Al2AuTi3 (010) surface (space group Cmmm, #65), 11.7 Å film | EAM (force field) | E_surf 1.0 J/m2